Computed values

PtCu6Au5 (Immm)
functional: r2SCAN meta-GGA
ΔH_f: -0.09 eV atom⁻¹

PdS₂Cl₆ (P-1)
functional: r2SCAN+rVV10
ΔH_f: -0.46 eV atom⁻¹

Dy₂TbRb₃O₆ (C2/m)
functional: r2SCAN meta-GGA
ΔH_f: -2.97 eV atom⁻¹

MnSrF₆ (R-3)
functional: r2SCAN+U
ΔH_f: -3.23 eV atom⁻¹

InZnKSe₃ (P2₁/m)
functional: r2SCAN+rVV10
ΔH_f: -0.96 eV atom⁻¹

InMg₁₁Y (C2/m)
functional: r2SCAN meta-GGA
ΔH_f: -0.07 eV atom⁻¹

Al₅Rh (I4/mcm)
functional: r2SCAN meta-GGA
ΔH_f: -0.46 eV atom⁻¹

CsRbWF6 (P-31c)
functional: r2SCAN+U
ΔH_f: -2.93 eV atom⁻¹

RuY₃Sr (Pmma)
functional: r2SCAN meta-GGA
ΔH_f: -0.19 eV atom⁻¹

Pu₂NpY₃N₆ (C2/m)
functional: r2SCAN meta-GGA
ΔH_f: -1.76 eV atom⁻¹

Y4CuSeS2 (P2/m)
functional: r2SCAN meta-GGA
ΔH_f: -1.68 eV atom⁻¹

NpTlS₂Cl (P2₁/m)
functional: r2SCAN+rVV10
ΔH_f: -1.54 eV atom⁻¹

Pd₁₂Mn₃Y (P4/mmm)
functional: r2SCAN meta-GGA
ΔH_f: -0.48 eV atom⁻¹

SnCaS₂ (Pmn2₁)
functional: r2SCAN meta-GGA
ΔH_f: -1.41 eV atom⁻¹

BaCu6P4 (I4/mmm)
functional: r2SCAN meta-GGA
ΔH_f: -0.36 eV atom⁻¹

RuCoSc (Imma)
functional: r2SCAN meta-GGA
ΔH_f: -0.34 eV atom⁻¹

CrScB₄ (Pbam)
functional: r2SCAN meta-GGA
ΔH_f: -0.74 eV atom⁻¹

Hf2CoIr (P4/mmm)
functional: r2SCAN meta-GGA
ΔH_f: -0.73 eV atom⁻¹

ZrI₄ (zirconium(IV) iodide) (C2/c)
functional: r2SCAN+rVV10
ΔH_f: -1.06 eV atom⁻¹
expt.: ZrI4 (cubic, Pa-3): formation enthalpy -485 kJ/mol

Cu₂MgSi₂ (I4/mmm)
functional: r2SCAN meta-GGA
ΔH_f: -0.08 eV atom⁻¹

CoRh5Al6 (Immm)
functional: r2SCAN meta-GGA
ΔH_f: -1.05 eV atom⁻¹

Pd8AuSe2 (Cm)
functional: r2SCAN meta-GGA
ΔH_f: -0.12 eV atom⁻¹

Bi₃PtPd₁₂ (P4/mmm)
functional: r2SCAN meta-GGA
ΔH_f: -0.19 eV atom⁻¹

Th₂LiRb₃Te₆ (C2/m)
functional: r2SCAN+rVV10
ΔH_f: -1.42 eV atom⁻¹